Simulation summary

| Crystal | Space group | System | Functional | Remark | Result |
|---|---|---|---|---|---|
| Ni3Ga2Al | P-3m1 | (11-20) surface, 8.1 Å film | HSE06 hybrid DFT | - | density of states within about 0.2 eV of the Fermi level 0.337 states/eV per atom |
| rhombohedral ordered Mg0.8Zn0.2Se(11-20) slab | R3m, no. 160 | slab thickness = 4.1 Å | N12-SX | - | calculated band gap 3.8 eV |
| orthorhombic intermetallic Ca2Al3(100) slab | Fdd2, no. 43 | slab thickness = 5.1 Å | DFT-LDA | - | work function 2.9 eV |
| SrCa2Au3 | P4/mmm | (101) surface, 3.4 Å film | r²SCAN+SOC | - | work function 3.0 eV |
| trigonal intermetallic Au4Ga3Sn3 | P3m1, no. 156 | Cd(Ga) center (site 1 of 3), doped with 8.33% cadmium | HSE06 hybrid DFT | - | density of states within about 0.4 eV of the Fermi level 0.308 states/eV per atom |
| tetragonal copper oxide (CuO) | P42/mmc, no. 131 | P(O) center, doped with 25% phosphorus | r2SCAN meta-GGA | - | lattice constant a 3.067 Å; lattice constant c 5.249 Å; mean distance from the doped site to its 4 nearest neighbours 2.167 Å; change in volume per atom 15.06 % |
| hexagonal intermetallic MoRu4Co | P-6m2, no. 187 | - | DFT (PBEsol) | without LO-TO splitting | highest zone-center phonon frequency 281 cm-1 |
| monoclinic Br4 Cs2 F2 Ta1 | C2/m, no. 12 | - | DFT (PBEsol) | - | volume 32 Å³/atom |
| rhombohedral ordered Mg0.4Cd0.6S(11-20) slab | R-3m, no. 166 | slab thickness = 7.5 Å | r²SCAN+D4 | - | surface energy 0.9 J/m2 |
| trigonal niobium molybdenum aluminum carbide (Nb3MoAl2C2) | P3m1, no. 156 | Ta(Nb) center (site 1 of 3), 1-in-12 replacement | N12 | - | density of states within about 0.4 eV of the Fermi level 0.397 states/eV per atom |
| tetragonal intermetallic Nb5Mo4Al(110) slab | P4/mmm, no. 123 | slab thickness = 4.6 Å | r²SCAN+SOC | - | work function 4.5 eV |
| tetragonal magnesium titanium oxide (Mg2TiO4) | P4122, no. 91 | Sc(Ti) center, 1-in-4 replacement | DFT (PBEsol) | - | net spin moment of the cell 0.972 μB; largest spin moment on one atom 0.151 μB |
| tetragonal YSi2 | - | - | rev-vdW-DF2 | - | density of states within about 0.4 eV of the Fermi level 0.440 states/eV per atom |
| S4 Sn1 Te1 | - | Ta(Sn) center in a sheet, 1-in-12 replacement | HSE06 hybrid DFT | - | electron affinity 5.1 eV |
| H8CdCuO4Cl4 | P-1 | - | DD-RSH-CAM | - | calculated gap between filled and empty levels 6.481 eV; largest spin moment on one atom 0.882 μB |
| cubic intermetallic V6GaPd | Pm-3, no. 200 | - | DFT (PBEsol) | - | density of states within about 0.4 eV of the Fermi level 1.347 states/eV per atom |
| monoclinic lanthanum yttrium nickel germanide (LaYNi2Ge4) | C2, no. 5 | Sb(Ge) center (site 1 of 4), 1-in-16 replacement | r2SCAN meta-GGA | - | lattice constant a 4.249 Å; lattice constant b 16.80 Å; lattice constant c 4.201 Å; mean distance from the doped site to its 4 nearest neighbours 2.491 Å; change in volume per atom 1.543 % |
| tetragonal intermetallic WRh(110) slab | P4/mmm, no. 123 | slab thickness = 9.7 Å | DFT-LDA | doubtful: it includes the strain energy of another functional's geometry | surface energy 3.6 J/m2 |
| monoclinic intermetallic Ba2Zn2Al | C2/m, no. 12 | Ag(Zn) center (9-fold site), 1-in-12 replacement | vdW-DF-cx | - | density of states within about 0.4 eV of the Fermi level 0.750 states/eV per atom |
| L21 TiCu2Al | - | Pt(Cu) center, 1-in-16 replacement | HSE06 hybrid DFT | - | density of states within about 0.4 eV of the Fermi level 0.278 states/eV per atom |
| tetragonal intermetallic Sc3Zr(110) slab | P4/mmm, no. 123 | slab thickness = 6.8 Å | HSEsol | - | density of states within about 0.2 eV of the Fermi level 1.298 states/eV per atom |
| trigonal lead zinc telluride (PbZnTe2) | P3m1, no. 156 | - | rVV10 | - | elastic constant C44 5.98 GPa; Poisson's ratio (Hill average) 0.318 |
| trigonal Cd3 Mg1 Se2 Te2 | P3m1, no. 156 | neutral Te(i) center, 48-atom cell, chemical potentials of the pure elements | DFT (PBEsol) | - | formation energy 1.3 eV |
| trigonal Hg7 Se4 Te4 Zn1 | P3m1, no. 156 | - | Stillinger-Weber (force field) | - | elastic Debye temperature 156.5 K |